HSE06 run on Pb₄CdS₃Se₂ (R3m, No. 160) finished: calculated energy band gap = 0.98 eV
LAK run on ZrTi₂Re₈Al (P3m1, No. 156) (remark: doubtful: it includes the strain energy of another functional's geometry) finished: mixing energy relative to Ti₃Re₈Al and Zr₃Re₈Al in the P3m1 structure = -2.812 meV/atom
LDA run on KLuO₂ (R3̄m, No. 166), neutral Lu vacancy defect, 28-atom cell (remark: doubtful: the moment doesn't fit the electron count, so bands are partly filled on this k-mesh) finished: calculated maximum gap around the Fermi energy = 3.862 eV, calculated energy of the lowest unoccupied state relative to the highest occupied state = 0.000 eV
PBEsol run on Au₃Ag₂In (Pmmn, No. 59) finished: D(E) averaged from about 0.4 eV below to about 0.4 eV above EF = 0.269 states/eV per atom